Simulation summary

an As vacancy near the interface of pseudomorphic In0.5Al0.5As on In0.5Ga0.5As(001) (3.7 Å into the In0.5Ga0.5As from interface 1, at a site bonded to 2 Ga + 2 In) was studied in HSE06 (remark: one site in one model; one charge is only metastable; not converged with the cell's size; this method missed its lab check), where its trap energy ET − EV for the 0/-1 transition, with respect to the In0.5Al0.5As valence band equals 0.93 eV, its E_CBM(In0.5Al0.5As) − ε(0/-1) equals 0.41 eV, its trap energy ET − EV for the -1/-2 transition, with respect to the In0.5Ga0.5As valence band equals 1.18 eV, its E_CBM(In0.5Ga0.5As) − ε(-1/-2) equals -0.66 eV, its trap energy ET − EV for the -1/-2 transition, with respect to the In0.5Al0.5As valence band equals 1.4 eV and its E_CBM(In0.5Al0.5As) − ε(-1/-2) equals -0.06 eV.